DFT results

1. an extra Bi atom in amorphous TiN, relaxed from the largest voids, mean over sites: RPBE on r²SCAN geometries (remark: not checked against measurements; a learned potential made the glass) solution energy (against bulk Bi) 2.37 eV
2. Ti5Si3 [P63/mcm], Cd on Si's site, rich limits set by the pure elements or spontaneous vacancies, ignoring other compounds: PBEsol on r²SCAN geometries (remark: not checked against measurements) solution energy (Ti-rich, Cd from bulk Cd) 0.77 eV, solution energy (Si-rich, Cd from bulk Cd) 3.01 eV
3. interstitial Zr in amorphous W2C, starting positions at the largest voids, after relaxation, mean over sites: r2SCAN (remark: not checked against measurements; a learned potential made the glass; an estimate, as the glass settled further at some sites) solution energy (against bulk Zr) -0.26 eV
4. platinum dialuminide [Fm-3m], Sb-for-Pt substitution: optB86b-vdW on r²SCAN geometries (remark: not checked against measurements) solution energy (against bulk Sb and bulk Pt) 2.45 eV
5. interstitial Fe in organosilicate glass (SiCOH) with a methyl-to-Si ratio of 1, +1 charge state, Fermi level at the middle of the gap, averaged over supercells using the most stable site in each: HSE06 on r²SCAN geometries (remark: not checked against measurements; the glass is a bond-switching model) solution energy (against a free Fe atom) -1.09 eV
6. tantalum diboride [P6/mmm], In-for-B substitution: RPBE on r²SCAN geometries (remark: not checked against measurements) solution energy (against bulk In and bulk B) 8.13 eV
7. titanium monosilicide [Pnma], bromine trapped by the titanium vacancy, nearest neighbours of Br: 4 Si, 4 Ti, off-lattice Si, with vacancy formation, Br from the Br2 molecule, extracted Ti to elemental Ti: r2SCAN (remark: not checked against measurements) solution energy (without zero-point energy) 5.28 eV, solution energy (with zero-point energy) 5.31 eV
8. TaN [P-6m2], Bi on Ta's site, rich limits set by the pure elements or spontaneous vacancies, ignoring other compounds: optB86b-vdW on r²SCAN geometries (remark: not checked against measurements) solution energy (Ta-rich, Bi from bulk Bi) 6.97 eV, solution energy (N-rich, Bi from bulk Bi) 4.30 eV